Compound	Method	Remark	Result
P21/c Pd7Se2(100) on P63/mmc Zn(0001)	r²SCAN+rVV10	-	work of separation per unit area 2.43 J/m2; d_min (film–substrate) 2.47 Å; contact potential Vc 0.74 eV
Pm-3m KMgH3(110) on Fm-3m Mg2Si(111)	r²SCAN+rVV10	-	work of separation per unit area 0.77 J/m2; d_min (film–substrate) 1.85 Å; potential step due to the interface dipole -0.27 eV
tetragonal ZrSiO4(110)/tetragonal CdZnTe2(112) [zincblende (110)] interface	r²SCAN+rVV10	-	work of separation per unit area 0.56 J/m2; d_min (film–substrate) 2.00 Å; potential step due to the interface dipole 0.16 eV
Au(111) on VB(101) (CrB structure)	r²SCAN+rVV10	-	interface separation energy 2.74 J/m2; adhesion energy Wad (capped at twice the metal's surface energy) 2.45 J/m2; Young–Dupré contact angle 0 °; metal–substrate distance 1.83 Å
hexagonal YCu5(11-21)/tetragonal TaNi2(112) interface	r²SCAN+rVV10	-	work of separation per unit area 4.25 J/m2; d_min (film–substrate) 2.38 Å; contact potential Vc -0.53 eV
film of Na(110) on Ni2Si(101)	r²SCAN+rVV10	-	interface separation energy 1.61 J/m2; adhesion energy Wad (capped at twice the metal's surface energy) 0.53 J/m2; Young–Dupré contact angle 0 °; metal–substrate distance 1.97 Å
Pm-3n Nb3Pt(100) on P4/nmm CaHI(001)	r²SCAN+rVV10	this method failed a lab check: work of separation	work of separation per unit area 0.58 J/m2
cubic Mg2GeO4(111)/orthorhombic Li2PdO2(011) interface	r²SCAN+rVV10	-	work of separation per unit area 2.29 J/m2; d_min (film–substrate) 1.82 Å; potential step due to the interface dipole -1.28 eV
Pd(001) on Si3N4(0001) (α-silicon nitride structure)	r²SCAN+rVV10	this method failed its lab check	interface separation energy 2.28 J/m2; adhesion energy Wad (capped at twice the metal's surface energy) 2.28 J/m2; Young–Dupré contact angle 85 °
tetragonal YB4(100)/cubic CuBr(111)A interface	r²SCAN+rVV10	this method failed a lab check: work of separation	work of separation per unit area 2.35 J/m2
cubic La2O3(110)/cubic GeTe(110) interface	r²SCAN+rVV10	-	work of separation per unit area 0.83 J/m2; d_min (film–substrate) 1.81 Å; potential step due to the interface dipole -2.57 eV
Pnma Co2Si(100) on Pnma Sb2S3(101)	r²SCAN+rVV10	this method failed a lab check: work of separation	work of separation per unit area 2.57 J/m2
NiAl(110) on Ca-ended CaSnO3(010) (orthorhombic perovskite structure)	r²SCAN+rVV10	this method failed its lab check	interface separation energy 1.24 J/m2; adhesion energy Wad (capped at twice the metal's surface energy) 1.24 J/m2; Young–Dupré contact angle 112 °
film of Rh(001) on Zr-terminated SrZrO3(010)	r²SCAN+rVV10	this method failed a lab check: a work of adhesion's change between two substrates	interface separation energy 1.71 J/m2; adhesion energy Wad (capped at twice the metal's surface energy) 1.71 J/m2; Young–Dupré contact angle 116 °
tetragonal BaSrTi2O6(100) [perovskite (110)]/tetragonal InGaAs2(112) [zincblende (110)] interface	r²SCAN+rVV10	-	work of separation per unit area 1.12 J/m2; d_min (film–substrate) 1.95 Å; potential step due to the interface dipole -1.66 eV
cubic HfN(100)/cubic Li2AgSb(110) interface	r²SCAN+rVV10	this method failed a lab check: work of separation	work of separation per unit area 1.36 J/m2
tetragonal Ta2Ni(110)/rhombohedral Sb2Te3(0001) interface	r²SCAN+rVV10	this method failed a lab check: work of separation	work of separation per unit area 2.83 J/m2
cubic Nb(100)/HfO2(100) [Pca21] interface	r²SCAN+rVV10	this method failed a lab check: work of separation	work of separation per unit area 2.28 J/m2
C2/m TaSb2(001) on F-43m TaRuSb(110)	r²SCAN+rVV10	this method failed a lab check: work of separation	work of separation per unit area 2.88 J/m2
cubic PdGa(100)/TaN(11-20) [P-6m2] interface	r²SCAN+rVV10	-	work of separation per unit area 3.09 J/m2; d_min (film–substrate) 2.11 Å; contact potential Vc -0.14 eV
Pca21 HfO2(110) on I4/mcm CsN3(112)	r²SCAN+rVV10	-	work of separation per unit area 0.89 J/m2; d_min (film–substrate) 2.28 Å; potential step due to the interface dipole 1.94 eV
Fm-3m ScN(100) on P63mc ZnO(10-10)	r²SCAN+rVV10	-	work of separation per unit area 1.39 J/m2; d_min (film–substrate) 2.10 Å; potential step due to the interface dipole -1.10 eV
cubic HfO2(110)/orthorhombic ZrO2(110) interface	r²SCAN+rVV10	-	work of separation per unit area 3.97 J/m2; d_min (film–substrate) 2.11 Å; potential step due to the interface dipole -0.04 eV
hexagonal Zr(0001)/tetragonal PbTiO3(100) interface	r²SCAN+rVV10	this method failed a lab check: work of separation	work of separation per unit area 3.05 J/m2